Simulation summary

Calculations on RuRh [C2] with DFT-PBE yield an electronic density of states near the Fermi level (within about 0.2 eV) of 0.967 states/eV per atom.
Calculations on GaMo2 [P6_3/mmc, hexagonal] with PET-MAD-S 1.6 (machine-learned potential) yield a volume per atom of 15.2 Å^3/atom.
With rev-vdW-DF2, we obtain for As4Ba2Fe2OTi2 [I4/mmm, tetragonal] (under biaxial strain of +2.4% in the (001) plane) (remark: doubtful) a calculated energy band gap of 0.00 eV. Experiment gives unstrained As4Ba2Fe2OTi2 (I4/mmm) a band gap of 0 eV (a metal, no gap).
With DFT-PBEsol, we obtain for GaO7ScSi2 [C2, monoclinic] (remark: doubtful: it includes the strain energy of another functional's geometry) a formation enthalpy of -2.81 eV per atom.